Computed values

cubic NiPt7 in Fm-3m, -1% biaxial strain in the (001) plane | DFT (PBEsol) | density of states N(E) averaged over approximately E_F ± 0.2 eV 1.654 states/eV per atom | spin polarization near the Fermi level -25.44 % | maximum local spin moment 0.894 Bohr magnetons | ΔE vs. the undeformed cell 2.851 meV/atom | ⟨σ_∥⟩ (tension positive) -3.277 GPa
orthorhombic Al5Hf in Cmmm, +1% uniaxial strain along [001] | DFT (PBEsol) | volume 16.7 Å^3/atom
rhombohedral Bi2BaLi4 in R-3m | r2SCANh | computed lowest direct bandgap 1.617 eV
monoclinic NiCoZr2 in P21/m, +0.5% biaxial strain in the (001) plane | DFT (PBEsol) | volume 15.9 Å^3/atom
L12 Ni3Au | MS-B86bl | formation enthalpy 0.07 eV/atom
rhombohedral ZnMg5Te3Se3 in R3 | GLLB-SC | effective mass of electrons 0.22 m0
Cu3VS3Se in R3m, +1.5% uniaxial strain along [11-20] | r2SCAN+SOC | computed lowest direct bandgap 1.455 eV
MgZn8 in I4/mmm | hybrid DFT (HSE06) | computed E_gap 0.00 eV
RbHI2 in C2/c | TASK | effective mass of electrons 1.14 m0
tetragonal Au2TiHf in P4mm, at 10 GPa | hybrid DFT (HSE06) (remark: without LO-TO splitting) | highest optical phonon frequency at Γ 284 cm⁻¹
CdHg5Te6 in P3m1, +1.6% uniaxial strain along [0001] | HSE12 | computed E_gap 0.28 eV
monoclinic AlGa3N2P2 in Cm, -0.75% uniaxial strain along [010] | DFT (r2SCAN) | unit-cell edge length a 12.87 Å | cell length b 3.477 Å | c lattice constant 6.092 Å | density ρ 4.465 g cm⁻³ | average nearest-neighbor distance 2.058 Å | shortest center-to-vertex distance in the Ga coordination polyhedron 1.970 Å
ZrSn2S3Se3 in P3m1, +1.5% uniaxial strain along [11-20] | HSE06+D3(BJ) (remark: without LO-TO splitting) | highest optical phonon frequency at Γ 345 cm⁻¹
monoclinic RbC2N2Br in C2/m, -2.25% biaxial strain in the (001) plane, other dimensions held | DFT (PBEsol) | lowest ω_opt(Γ) (< 0 if imaginary) -82.49 cm⁻¹ | orientationally averaged electronic relative permittivity ε_r,∞ 2.331 | zero-frequency electronic refractive index (directional average) 1.527
tetragonal TlAgI4 in I-4, at 3 GPa | DFT (r2SCAN) (remark: doubtful) | orientationally averaged electronic relative permittivity ε_r,∞ 6.739 | zero-frequency electronic refractive index (directional average) 2.596
trigonal K3H2Cl in P-3m1 | DFT (r2SCAN) (remark: doubtful) | direction-averaged hole mass m_h (harmonic mean) 4.509 m0
orthorhombic In2Ca3Ge in Cmmm | rev-vdW-DF2 (remark: doubtful) | density of states N(E) averaged over approximately E_F ± 0.2 eV 0.304 states/eV per atom
monoclinic Sn3Ge3Se4Te2 in Cm | DFT (PBEsol) | volume 25.7 Å^3/atom
hexagonal HfN in P63/mmc, on the lattice of NbN | DFT (LDA) | density of states N(E) averaged over approximately E_F ± 0.2 eV 0.276 states/eV per atom | average Fermi velocity 5.779 10⁵ m/s
hexagonal AlInHf4 in P-6m2 | rev-vdW-DF2 (remark: doubtful: it includes the strain energy of another functional's geometry) | formation enthalpy -0.17 eV/atom
rhombohedral Ga in R-3m | DFT (PBEsol) | lowest ω_opt(Γ) (< 0 if imaginary) 27.87 cm⁻¹
Nb2C in P-3m1, +2.4% biaxial strain in the (10-10) plane | HISS | lowest ω_opt(Γ) (< 0 if imaginary) 149.0 cm⁻¹
ZrGe4SiN8 in R3m | DFT (PBEsol) | zero-frequency electronic refractive index (directional average) 2.783
rhombohedral Cd5Se2Te3 in R3m | HSE12s+SOC | computed lowest direct bandgap 0.808 eV